Crystal	Symmetry	Case	Theory	Lattice constant a [Å]	Lattice constant b [Å]	Lattice constant c [Å]	Density [g/cm³]	Mean distance to the nearest neighbour [Å]	Shortest distance from Mg to its first shell of neighbours [Å]
ZnMg₃O₄	Cmmm, #65	under biaxial strain of -3% in the (001) plane	PBEsol	5.791	8.197	3.046	4.646	2.045	2.030